Computed values

| Crystal | Space group | Case | Theory | Remark | Result |
|---|---|---|---|---|---|
| HfPd3Si5 | Imm2 | - | mBEEF | - | density of electronic states g(E) within roughly 0.2 eV on either side of the Fermi level 0.305 states/eV per atom |
| SnGe14Si | P3m1 | - | PET-OMat-S (machine-learned potential) | - | cell volume per atom 24 Å^3/atom |
| C2H6Cl5SeTa | Cmc21, No. 36 | - | r²SCAN+D3(BJ) | - | cell volume per atom 17 Å^3/atom |
| ScIn4 | P21/m | on the lattice of YIn4 | TM | - | density of electronic states g(E) within roughly 0.2 eV on either side of the Fermi level 0.504 states/eV per atom |
| NbPt6Ga | P4/mmm, No. 123 | - | PET-OMat-S (machine-learned potential) | - | frequency of the lowest Γ-point optical mode (negative values denote imaginary frequencies) 73.66 cm⁻¹ |
| AuSbAs | P213, No. 198 | under an applied pressure of 1 GPa | DFT-HSE06 | - | cell volume per atom 22 Å^3/atom |
| LiZrPdIn | P4/nmm, No. 129 | - | MACE-MPA-0 (machine-learned potential) | - | incompressibility 68 GPa |
| Ge4Se3Te | Pm | +0.8% uniaxial strain along [010] | DFT (LDA) | - | calculated Eg 0.6 eV |
| VMnIrRh | Pmmm, No. 47 | - | optB88-vdW | doubtful | density of electronic states g(E) within roughly 0.2 eV on either side of the Fermi level 0.838 states/eV per atom; mean magnitude of the group velocity on the Fermi surface 4.243 10⁵ m/s; spin polarisation near the Fermi level -31.51 %; highest spin moment of any atom 2.224 μB |
| C20H8Cl4N2 | P21/c | - | rVV10 | without LO-TO splitting | highest-frequency Γ mode without LO–TO splitting 3138 cm⁻¹ |
| LaY3Zn3Ga | R3m | R3m order with 50% unlike pairs | DFT-r2SCAN | - | cell volume per atom 24 Å^3/atom |
| NbSeS | P3m1, No. 156 | - | MACE-MPA-0 (machine-learned potential) | doubtful: it includes the strain energy of another functional's geometry | ΔHf -0.9 eV atom⁻¹ |
| ZrTi2Pt2NiGe3 | P1, No. 1 | P1-type order, 56% pairs of dissimilar atoms | r²SCAN+rVV10 | - | hole effective mass (harmonic mean over directions) 0.662 m_e |
| TiCoNi4Al8 | P2/m | - | MACE-MPA-0 (machine-learned potential) | - | Voigt–Reuss–Hill shear modulus 73.34 GPa; Hill Young's modulus EH 186.6 GPa; Poisson's ratio (Voigt–Reuss–Hill average) 0.272; longitudinal sound velocity vl (polycrystalline) 7.008 km s⁻¹; transverse sound velocity vt of the polycrystalline aggregate 3.920 km s⁻¹; Debye temperature (elastic) 540.9 K |
| Y2NiZn | P21/m | +1.6% uniaxial strain along [001] | MACE-MPA-0 (machine-learned potential) | - | cell volume per atom 22 Å^3/atom |
| Y3Pt2AuIn3 | P-62m, No. 189 | - | PBEsol+SOC | - | density of electronic states g(E) within roughly 0.2 eV on either side of the Fermi level 0.495 states/eV per atom |
| Mg3GaSn4 | Pmmm, No. 47 | - | DFT-PBEsol | - | incompressibility 52 GPa |
| ScPd4ZnGa2 | P4/mmm | P4/mmm order with 100% unlike pairs | r²SCAN-L | - | density of electronic states g(E) within roughly 0.4 eV on either side of the Fermi level 0.472 states/eV per atom |
| Ga3Al2AsNP3 | C2221, No. 20 | ε_biax = +1.5% in the (001) plane | GFN1-xTB (tight binding) | - | E_strained − E_unstrained 2.826 meV/atom; mean in-plane stress σ∥ (positive = tensile) 1.496 GPa |
| Cd3HgS2Te2 | Pm, No. 6 | - | DFT-HSE06 | - | ΔHf -0.5 eV atom⁻¹ |
| CrMn2I6 | C2/m, No. 12 | - | r²SCAN+rVV10 | - | cell volume per atom 34 Å^3/atom |
| LaZnHfAs3 | P21/m, No. 11 | - | PET-MAD-S 1.6 (machine-learned potential) | - | frequency of the lowest Γ-point optical mode (negative values denote imaginary frequencies) 45.54 cm⁻¹ |
| Hf4MnPd3 | P4/mmm, No. 123 | - | DFT-PBEsol | - | frequency of the lowest Γ-point optical mode (negative values denote imaginary frequencies) 43.08 cm⁻¹ |
| ZrP2O6H2 | P-3m1, No. 164 | ε_biax = -0.8% in the (0001) plane | rev-vdW-DF2 | - | me* 1.06 m_e |
| RuPd5 | C2/m, No. 12 | +1.6% axial strain in the [100] direction | MACE-MPA-0 (machine-learned potential) | - | cell volume per atom 15 Å^3/atom |
| PdPtB | Fdd2, No. 43 | - | TM | doubtful: it includes the strain energy of another functional's geometry | ΔE relative to the Pmn21 configuration -9.547 meV/atom |
| GdScSi | I4/mmm, No. 139 | - | MACE-MPA-0 (machine-learned potential) | - | cell volume per atom 23 Å^3/atom |
| Ti3Sn | Pm-3m, No. 221 | - | DFT-r2SCAN | - | density of electronic states g(E) within roughly 0.2 eV on either side of the Fermi level 1.226 states/eV per atom; mean magnitude of the group velocity on the Fermi surface 2.040 10⁵ m/s; Voigt–Reuss–Hill shear modulus 49.99 GPa; Hill Young's modulus EH 131.8 GPa; C11 144.7 GPa; C12 109.5 GPa |
| Pt5GaAs | P4/mmm | - | DFT-r2SCAN | - | unit cell dimension a 3.954 Å; c-axis length 7.061 Å; calculated density 16.84 g/cc; mean NN distance 2.603 Å |
| Pb3Hg2S3Te2 | I-4m2, No. 119 | at the lattice parameters of Cd3Hg2S3Te2 | DFT-HSE06 | - | calculated Eg 0.8 eV |
| CrSO4 | C2/c, No. 15 | - | DFT-PBEsol | doubtful | hole effective mass (harmonic mean over directions) 3.181 m_e |
| Zr6AgZn | Pm-3, No. 200 | - | PET-OMat-S (machine-learned potential) | - | ΔHf -0.1 eV atom⁻¹ |